Computed values

| Crystal | System | Functional | Remark | Result |
|---|---|---|---|---|
| amorphous InGaZnO4 (cooled at 3 K/ps) | O atom (bonded to 1 In, 1 Ga and 2 Zn at 1.92 to 2.23 Å), defect-free, quenched sample 6 | r2SCAN meta-GGA | such values missed their lab check; a learned potential made the glass | C_Q(¹⁷O) 3.01 MHz; asymmetry parameter η of the electric field gradient tensor 0.40 |
| the gas-phase protolysis BBr3 + (CH3)3CNH2 → BBr2NHC(CH3)3 + HBr | - | CCSD(T)//ωB97X-D3(BJ) | - | enthalpy of reaction at 298 K -70.5 kJ/mol |
| 4H-SiC | Ti_Si–N_i center, 4H polytype, charge 0, spin 1/2, on the quasi-cubic site of Si, about Cs symmetry, nucleus: Ti with 1 N at 1.92 Å and 4 C at 2.01 to 2.06 Å, part of the defect, 1.92 Å from the atom with the most spin | PBEsol on HSE06 geometries | transition-metal guests' couplings missed their lab check | A_iso(⁴⁷Ti) 3.18 MHz; ⁴⁷Ti anisotropic hyperfine coupling b (A∥ = a + 2b) 0.85 MHz |
| the aqueous cleavage of the Zr-O bond of Zr(OH)3-OSi(OH)3 (a cluster model of a silicate of Zr) by HF with H3O⁺ | 3 further explicit waters, etchant at 1 mol/L, its parts already together, a path on which the metal first binds the new group | PBE0-D3(BJ)/SMD//B3LYP-D4 | this method missed its lab check; includes the metal's uptake of water; the metal may hold too few waters; forms with a further bridge, which can be much lower, were left out | TS2 free energy vs. free reactants (3 H transfers, 25 °C) -70.8 kJ/mol; G(TS3, Zr-O breaking) − ΣG(isolated reactants) at 25 °C -44.2 kJ/mol |
| amorphous mixed oxide of indium, gallium and zinc in the atomic proportions 3:2:1 | O atom (of a hydroxyl; neighbours Ga at 2.04 Å (which has 5 O), In at 2.22 Å (6 O), In at 2.41 Å (6 O); H at 0.972 Å; 0.97 Å from the defect) at interstitial H (charge +1; as a hydroxyl; nearest metals Ga at 2.5 Å, In at 2.6 Å, In at 2.8 Å, In at 3.1 Å and In at 3.3 Å) | r2SCAN meta-GGA | not checked against measurements; a learned potential made the glass; without the cell's charged background, about 0.2 eV higher per unit of positive charge; with the core hole its sign may differ | initial-state ΔBE(O 1s) vs. the O mean in the defect-free film 1.14 eV; change in the atom's initial-state O 1s binding energy on introducing the defect 1.62 eV |
| bare Ir(111) surface | ordered monolayer of the sulfonic acid C18H38O3S (R-SO3H → RSO3* + ½ H2, R = octadecyl), molecular coverage 3.93 nm⁻², 1 per periodic cell | r2SCAN+rVV10 on rev-vdW-DF2 geometries | this kind of calculation missed its lab check; such changes were mostly too negative | work function shift ΔΦ on coating -0.39 eV |
| a 3-atom Nb cluster on Si(111), with one CH3 on each top Si atom | lowest form found, unreacted with the surface | rev-vdW-DF2 | the same calculation in r2SCAN+rVV10 missed its lab check; rests on an intact structure that is metastable against reacting with the surface | per-atom energy with the bulk metal as zero 3.84 eV |
| reaction Cu(acac)2(g) + 4 [AlH(CH3)2]2(g) → CuAl2(s) + 2 Al(acac)(CH3)2(g) + 4 Al(CH3)3(g) + 4 H2(g) | acac: acetylacetonate | ωB97M(2) with measured sublimation enthalpies and rev-vdW-DF2's formation energy of the solid | the same calculation in ωB97M-V missed its lab check | reaction enthalpy ΔH at T = 298 K -3.14 eV |
| bixbyite Sc2O3 | Al_Sc center, charge +1, C1 symmetry, atom: the defect's Al, with 5 O as neighbours | r2SCAN meta-GGA | - | maximum eigenvalue of the atom's 3×3 on-site Hessian block (all other atoms frozen) 19.8 eV/Å²; on-site IFC (intermediate axis, other atoms fixed) 15.4 eV/Å²; smallest eigenvalue of the on-site force-constant matrix with all other atoms held fixed 12.7 eV/Å² |
| gas-phase dissociation ZrF4(NCMe) → ZrF4 + MeCN | NCMe: acetonitrile | CCSD(T)//ωB97X-D3(BJ) | not checked against measurements | D_0 0.77 eV |
| amorphous InGaO_x (In/Ga = 1/1) | O atom (bonded to 3 In and 1 Ga; 3.22 Å from the defect) at an O vacancy (charge +2; the missing O was bonded to 3 In and 1 Ga; nearest metals In at 2.1 Å, Ga at 2.2 Å, In at 2.3 Å, In at 2.6 Å and Ga at 3.4 Å) | HSE06 on r2SCAN geometries | such values missed their lab check; a learned potential made the glass | C_Q(¹⁷O) 4.23 MHz |
| bare TiN(100) | Cl atom (in Cl3Si; bonded to Si, and to Ti of the surface; one of 4 alike) of the adsorbed product of the step Si2Cl6 → SiCl3* + SiCl3* (SiCl3 = trichlorosilyl), coverage 0.86 per nm² | r2SCAN ΔSCF on r2SCAN+rVV10 geometries | not checked against measurements; the product may have lower forms | Cl 2p3/2 binding energy shift relative to Cl bonded to Si in gas-phase Si2Cl6 (work function of the adsorbate-free surface added) -3.82 eV; Cl 2p3/2 BE shift, initial-state part (adsorbate-free surface WF added, reference: Cl bonded to Si in gas-phase Si2Cl6) -1.68 eV; electronic relaxation part of the work-function-corrected chlorine 2p3/2 XPS shift vs. Cl attached to Si in Si2Cl6 vapour (Φ of the adsorbate-free surface added) -2.14 eV |